DFT results

formula	method	remark	result
a-(La2O3)0.361(HfO2)0.639	r2SCAN+rVV10	a learned potential made the glass; this method failed its lab check; its conductivities tend to be low	Allen-Feldman thermal conductivity at 100 K 0.397 W/(m K); Allen-Feldman thermal conductivity at 150 K 0.526 W/(m K); Allen-Feldman thermal conductivity at 200 K 0.616 W/(m K); Allen-Feldman thermal conductivity at 250 K 0.678 W/(m K); Allen-Feldman thermal conductivity at 400 K 0.771 W/(m K); Allen-Feldman thermal conductivity at 500 K 0.798 W/(m K)
a-As8Se87S5 (at.%)	r2SCAN+rVV10	a learned potential made the glass; this method failed its lab check; its conductivities tend to be low	Allen-Feldman thermal conductivity at 100 K 0.125 W/(m K); Allen-Feldman thermal conductivity at 150 K 0.131 W/(m K); Allen-Feldman thermal conductivity at 200 K 0.133 W/(m K); Allen-Feldman thermal conductivity at 250 K 0.134 W/(m K); Allen-Feldman thermal conductivity at 400 K 0.136 W/(m K); Allen-Feldman thermal conductivity at 500 K 0.136 W/(m K)
a-SnO2–HfO2 (74 mol% SnO2, 26 mol% HfO2)	r2SCAN+rVV10	a learned potential made the glass; this method failed its lab check; its conductivities tend to be low	Allen-Feldman thermal conductivity at 600 K 0.932 W/(m K)
a-(Ga2O3)0.55(MgO)0.45	r2SCAN+rVV10	a learned potential made the glass; this method failed its lab check; its conductivities tend to be low	Allen-Feldman thermal conductivity at 100 K 0.524 W/(m K); Allen-Feldman thermal conductivity at 150 K 0.718 W/(m K); Allen-Feldman thermal conductivity at 200 K 0.845 W/(m K); Allen-Feldman thermal conductivity at 250 K 0.932 W/(m K); Allen-Feldman thermal conductivity at 400 K 1.07 W/(m K); Allen-Feldman thermal conductivity at 500 K 1.11 W/(m K)
amorphous As20Ga15Ge9Te56	r2SCAN+rVV10	a learned potential made the glass; this method failed its lab check; its conductivities tend to be low	Allen-Feldman thermal conductivity at 100 K 0.123 W/(m K); Allen-Feldman thermal conductivity at 150 K 0.128 W/(m K); Allen-Feldman thermal conductivity at 200 K 0.131 W/(m K); Allen-Feldman thermal conductivity at 250 K 0.132 W/(m K); Allen-Feldman thermal conductivity at 400 K 0.133 W/(m K); Allen-Feldman thermal conductivity at 500 K 0.133 W/(m K)
amorphous Si88Ca12 oxynitride with 51% N	r2SCAN+rVV10	a learned potential made the glass; this method failed its lab check; its conductivities tend to be low	Allen-Feldman thermal conductivity at 100 K 0.438 W/(m K); Allen-Feldman thermal conductivity at 150 K 0.659 W/(m K); Allen-Feldman thermal conductivity at 200 K 0.823 W/(m K); Allen-Feldman thermal conductivity at 250 K 0.944 W/(m K); Allen-Feldman thermal conductivity at 400 K 1.16 W/(m K); Allen-Feldman thermal conductivity at 500 K 1.24 W/(m K)
a-(ZnO)0.503(GeO2)0.299(In2O3)0.102(Al2O3)0.096	r2SCAN+rVV10	a learned potential made the glass; this method failed its lab check; its conductivities tend to be low	Allen-Feldman thermal conductivity at 100 K 0.417 W/(m K); Allen-Feldman thermal conductivity at 150 K 0.543 W/(m K); Allen-Feldman thermal conductivity at 200 K 0.627 W/(m K); Allen-Feldman thermal conductivity at 250 K 0.684 W/(m K); Allen-Feldman thermal conductivity at 400 K 0.775 W/(m K); Allen-Feldman thermal conductivity at 500 K 0.803 W/(m K)
a-(SiO2)0.647(Al2O3)0.198(CaO)0.156	r2SCAN+rVV10	a learned potential made the glass; the cells have voids; this method failed its lab check; its conductivities tend to be low	Allen-Feldman thermal conductivity at 600 K 1.09 W/(m K)
amorphous Zr60Ta23Ge17 oxide	r2SCAN+rVV10	a learned potential made the glass; this method failed its lab check; its conductivities tend to be low	Allen-Feldman thermal conductivity at 600 K 1.02 W/(m K)
a-(ZrO2)0.942(Ta2O5)0.058	r2SCAN+rVV10	a learned potential made the glass; this method failed its lab check; its conductivities tend to be low	Allen-Feldman thermal conductivity at 600 K 1.17 W/(m K)
amorphous In19Se81	r2SCAN+rVV10	a learned potential made the glass; this method failed its lab check; its conductivities tend to be low	Allen-Feldman thermal conductivity at 100 K 0.142 W/(m K); Allen-Feldman thermal conductivity at 150 K 0.149 W/(m K); Allen-Feldman thermal conductivity at 200 K 0.152 W/(m K); Allen-Feldman thermal conductivity at 250 K 0.154 W/(m K); Allen-Feldman thermal conductivity at 400 K 0.156 W/(m K); Allen-Feldman thermal conductivity at 500 K 0.156 W/(m K)
a-Si0.58Mg0.42O1.03N0.36	r2SCAN+rVV10	a learned potential made the glass; this method failed its lab check; its conductivities tend to be low	Allen-Feldman thermal conductivity at 600 K 1.34 W/(m K)